First-principles data

Task: estimate the RPBE result for a 6-atom Re cluster on Ag(111) (unreacted with the surface) (remark: the same calculation in r2SCAN+rVV10 missed its lab check).
Answer: energy of the heaped or upright form relative to the flat-lying form -1.91 eV

Task: estimate the DFT-HSE06 result for interstitial O near the interface of orthorhombic Hf0.5Zr0.5O2(100) on amorphous SiO2 (1.6 Å into the orthorhombic Hf0.5Zr0.5O2 from interface 2, bonded to 2 Hf + 1 O + 1 Zr at charge +2, bonded to 1 Hf + 2 Zr at charge -2) (remark: one site in one model; shallow levels aren't counted; includes a wider rearrangement of the stack; the defect moves or rebonds away from this site; its depth differs with its charge).
Answer: most stable charge state for EF at the valence band maximum of orthorhombic Hf0.5Zr0.5O2 2 e and preferred charge state with EF at the bottom of the conduction band of orthorhombic Hf0.5Zr0.5O2 -2 e

Task: estimate the CCSD(T)//ωB97X-D3(BJ) result for gas-phase abstraction from SiH2Cl2 by GeH3 to form SiH2Cl and GeH3Cl (remark: the same calculation in ωB97M-V missed its lab check on activation energies; its basis overbinds saddles with such heavy atoms, so the barrier is probably too low).
Answer: activation enthalpy at 298 K relative to the separated reactants on the doublet surface 100.4 kJ/mol

Q: What does RPBE//r2SCAN+rVV10 give for the reaction O-Si(OEt)3* + H2 → O-SiH(OEt)2* + EtOH (co-reactant's ligand exchange; following O-H* + Si(OEt)4 → O-Si(OEt)3* + EtOH; the grafted Si is bonded to one O of the surface) on α-cristobalite SiO2(101) with 4.9 single silanols per nm² (1.63 nm² cell) (remark: r2SCAN+rVV10 missed its lab check on barriers)?
A: The energy barrier relative to the adsorbed reactants is 2.22 eV, the ΔETS (vs. separated reactants) is 2.25 eV, the reverse energy barrier from the product state before desorption is 1.48 eV and the largest energy rise from any state to any later state along the reaction coordinate, including product desorption is 2.25 eV.

Task: estimate the LDA on r2SCAN+rVV10 geometries result for a free-standing (100) film of 6 cation layers cut from non-polar orthorhombic (Pbcn) HfO2 (indexed on a 4.9 × 5.7 × 5.2 Å cell, at -1.5% biaxial strain, bare) (remark: not checked against measurements; it may have no barrier to the lower form; only metastable).
Answer: surface energy γ (mean of both faces, relative to the equally strained crystal) 2.3 J m⁻², energy relative to the unstrained bulk monoclinic (P21/c) phase 860.4 meV per cation and abs(E_vac(top face) − E_vac(bottom face)) 0.00 eV

Q: What does DFT-r2SCAN give for a Ga atom (bonded to 5 O; 3.83 Å from the defect) at interstitial H (charge +1; as a hydroxyl; nearest metals Ga at 2.2 Å, Ga at 2.4 Å, Zn at 2.5 Å, In at 3.0 Å and In at 3.0 Å) in amorphous phase of In-Ga-Zn-O with 3:2:1 cation stoichiometry (remark: such values missed their lab check; a learned potential made the glass)?
A: The ⁷¹Ga C_Q is -10.7 MHz and the quadrupolar asymmetry parameter ηQ is 0.33.

Q: What does rev-vdW-DF2 give for solid Fe(C10H12O)(CO)3 (C10H12O has SMILES CC(=O)C=CC1=CCCC=C1) (molecular crystal, space group P21/c, 4 formula units per primitive cell) (remark: this method missed its lab check on differences between like compounds; this functional's sublimation energies depend on the pseudopotentials)?
A: The static energy of sublimation ΔE_sub, phonons and molecular vibrations excluded is 117.5 kJ/mol, the enthalpy of sublimation at 298 K is 111.9 kJ/mol, the cohesive energy of the crystal relative to unrelaxed molecules is 122.0 kJ/mol and the conformational energy change from the in-crystal to the relaxed gas-phase geometry is -4.5 kJ/mol.

Q: What does harmonic transition-state theory on rev-vdW-DF2 give for the reaction Ni(CH2CHCH2)(Cp)* → Ni(Cp)* + CH2CHCH2* on Si-terminated NiSi2(111) precovered with 5.2 I per nm² (1.15 nm² cell) (remark: this method missed its lab check on clean surfaces' barriers; may be too fast, as any rise to the separated fragments isn't counted)?
A: The log10 of the forward rate constant in s⁻¹ at 200 °C is 6.7, the log10 of the forward rate constant in s⁻¹ at 300 °C is 7.9 and the log10 of the forward rate constant in s⁻¹ at 400 °C is 8.7.

Q: What does ωB97M-V//ωB97X-D3(BJ) give for the gas-phase dissociation ScCl2(NEt2) → ScCl2 + NEt2 (remark: not checked against measurements; unsure, as CCSD(T) disagrees)?
A: The bond dissociation energy at 0 K is 3.81 eV.

Task: estimate the r2SCAN+rVV10//PBE0-D3(BJ) result for the gas-phase reaction CH2CHNCCH2 → CH2CNH + C2H2 (remark: not checked against measurements).
Answer: ΔH_298K of reaction 162.0 kJ/mol

Task: estimate the RPBE result for Ag3Sn (space group Pmmn, no. 59) (D0a structure, axes b < c < a, in tension along [001], other stresses relaxed) (remark: not checked against measurements; in r2SCAN an instability sets in before the peak).
Answer: engineering tensile strain at peak stress 22.5 %

Q: What does optB88-vdW//rev-vdW-DF2 give for the reaction Ir(C2H4)2(acac)* → Ir(CH3C(O)CC(CH3)O)(C2H4)2* + H* on Ir(111) precovered with 7.4 O per nm² (1.61 nm² cell, acac: acetylacetonate) (remark: the same calculation in rev-vdW-DF2 missed its lab check on clean surfaces' barriers)?
A: The activation energy from the adsorbed reactant is 1.47 eV and the Ea,app (from the gas-phase reactant) is -0.20 eV.

Q: What does LAK on r2SCAN geometries give for an O atom (bonded to 1 Ga and 2 Zn; 2.94 Å from the defect) at interstitial H (charge +1; as a hydroxyl; nearest metals Zn at 2.4 Å, Zn at 2.4 Å, Zn at 2.5 Å, Ga at 2.6 Å and Zn at 2.6 Å) in amorphous In-Ga-Zn oxide (In:Ga:Zn = 1:3:6) (remark: such values missed their lab check; a learned potential made the glass; the sign means little, as η is near 1)?
A: The electric quadrupole coupling constant C_Q of the O-17 nucleus is 4.38 MHz.

Task: estimate the DFT-PBEsol result for interstitial N at the coincidence interface of tetragonal MoSi2(110) with O-terminated α-quartz SiO2(0001) (one solute atom per 1.59 nm², matched at 9:7 surface cells, rotated by 19°, SiO2 strained by 4.4% and 4%) (remark: not checked against measurements; an idealized interface, with no sites tried inside the SiO2; the partner has distorted).
Answer: lowest segregation energy relative to an interstitial site in bulk MoSi2 (negative = favored) -3.73 eV

Task: estimate the DFT-r2SCAN result for an O atom (bonded to 3 Ga; 2.88 Å from the defect) at an O vacancy holding one H (charge +1; as H on metal; the missing O was bonded to 3 Ga; nearest metals Ga at 1.7 Å, Ga at 2.1 Å, Ga at 2.2 Å, Ga at 3.4 Å and Ga at 3.6 Å) in a-InGaO (In:Ga = 1:5) (remark: not checked against measurements; a learned potential made the glass; the structure isn't a minimum in HSE06; without the cell's charged background, about 0.2 eV higher per unit of positive charge; with the core hole its sign may differ).
Answer: O 1s BE shift (initial state only) vs. mean O BE of the defect-free film 0.88 eV and O 1s binding energy shift without final-state effects, relative to the same atom in the absence of the defect 0.32 eV

Q: What does harmonic transition-state theory on r2SCAN+rVV10//rev-vdW-DF2 give for the reaction Mo(C6H6)2* → Mo(C6H6)* + C6H6* on Mo(321) precovered with 10.8 H per nm² (1.67 nm² cell) (remark: the same calculation in rev-vdW-DF2 missed its lab check on clean surfaces' barriers; no saddle, and the path may rise further; may be too fast, as any rise to the separated fragments isn't counted)?
A: The base-10 logarithm of the reaction probability per incident gas molecule at 300 °C, if not blocked by the layer is 0.0.

Q: What does DFT-r2SCAN give for a Ga atom (neighbours O at 1.89, 1.95, 2.01 and 2.14 Å; H at 1.58 Å; nearest metal Ga at 2.81 Å; 1.58 Å from the defect) at an O vacancy with one H 3.6 Å away (charge -1; as H on metal; the missing O was bonded to 1 Ga and 3 Zn; the metals nearest to the vacant site are Zn at 1.2 Å, Ga at 1.6 Å, Zn at 2.4 Å, Ga at 3.0 Å and Ga at 3.5 Å) in amorphous phase of In-Ga-Zn-O with 1:3:2 cation stoichiometry (remark: such values missed their lab check; a learned potential made the glass; metals trap two of the electrons, and in HSE06 such forms are almost never as stable as charge +1)?
A: The ⁷¹Ga C_Q is -18.8 MHz and the quadrupolar asymmetry parameter ηQ is 0.38.

Q: What does DFT-HSE06 give for a substitutional Pt impurity at the Si site (Pt(Si)) in 4H-silicon carbide (4H polytype, charge 0, spin 1, on the hexagonal site of Si, about Cs symmetry, nucleus: C with 4 Si at 1.88 to 1.89 Å, 4.76 Å from the atom with the most spin) (remark: the ground state is unsure)?
A: The carbon-13 contact hyperfine coupling is 8.00 MHz, the b(¹³C) (where A∥ = a + 2b) is 1.27 MHz, the net spin within the atom's Voronoi cell is 0.024 electrons, the site-projected net spin of s character (PAW sphere) is 0.003 electrons and the atomic p spin population ρp (PAW sphere) is 0.013 electrons.

Task: estimate the ωB97X-D3(BJ) result for the transition state of the gas-phase protolysis Si(OCH3)4 + CH3CH2OH → Si(OCH2CH3)(OCH3)3 + CH3OH (singlet path).
Answer: bond-forming H···O distance 1.29 Å and MBO of the forming H–O bond 0.36

Task: estimate the r2SCAN + T-matrix result for a Li interstitial defect (Li(i)) in diamond (carbon) (charge -1) (remark: not checked against measurements).
Answer: lowest phonon scattering resonance frequency (sharp or broad) from phase-shift analysis 16 THz

Q: What does DFT-r2SCAN give for Ta substituting for W at the (114)[1-10] symmetric tilt grain boundary in C11b WSi2 (one solute atom per 0.82 nm²) (remark: not checked against measurements)?
A: The change in Griffith work of interfacial separation per solute atom (Rice-Wang, negative if embrittling), solute at the energetically preferred site on either fracture surface is -0.07 eV, the Δ(2γ_int), solute at its most stable site on either fracture surface is -0.01 J m⁻² and the FS segregation energy of the solute from a substitutional site in bulk WSi2, minimum-energy site on either fracture surface (negative = bound) is -0.45 eV.

Task: estimate the TASK on r2SCAN geometries result for wurtzite CdS (P63mc) with Al on 2.78% of the Cd sites (5.5×10²⁰ cm⁻³) (periodic array of neutral dopants, at the undoped r2SCAN+rVV10 lattice, no spin-orbit coupling) (remark: the same calculation in HSE06 missed its lab check).
Answer: Fermi energy EF above the valence-band maximum (VBM) 3.553 eV, blue shift of the absorption edge 0.914 eV, electron Drude effective mass 0.400 m_0 and unscreened plasma frequency 1.38 eV

Q: What does optB86b-vdW on r2SCAN geometries give for dissolved Au in Pd2Si (palladium silicide) (space group P-62m, no. 189) (rich limits set by the pure elements or spontaneous vacancies, ignoring other compounds) (remark: the same calculation in r2SCAN missed its lab check)?
A: The equilibrium Ea for Pd-vacancy-assisted diffusion from the ground-state site, Pd-rich is 3.61 eV and the Si-rich equilibrium activation enthalpy of diffusion via V_Pd, with its most stable site as the zero of energy is 1.60 eV.

Task: estimate the DFT-r2SCAN result for a Ga atom (with a share of the trapped electrons; neighbours O at 1.87, 1.88 and 1.94 Å; nearest metal Zn at 2.44 Å; 1.55 Å from the defect) at an O vacancy (charge 0; the missing O was bonded to 1 Ga and 3 Zn; nearest metals Ga at 1.5 Å, Zn at 1.6 Å, Zn at 2.7 Å, Zn at 2.8 Å and Zn at 3.1 Å) in a-GaZnO (Ga:Zn = 1:5) (remark: a learned potential made the glass).
Answer: Δns in the atomic sphere relative to the same atom without the defect 0.10